DFT results

1. beta-Si3N4, titanium incorporated on the silicon sublattice, charge -2, spin 1, about Cs symmetry, nucleus: N with 3 Si at 1.72 to 1.76 Å, 3.25 Å from the atom with the most spin: PBEsol on HSE06 geometries isotropic hyperfine parameter A_iso of ¹⁴N 5.07 MHz, ¹⁴N anisotropic hyperfine constant b (A∥ = a + 2b) 0.38 MHz, ¹⁴N quadrupole coupling constant e²qQ/h -2.12 MHz, site spin magnetisation (Voronoi-cell integration) 0.026 electrons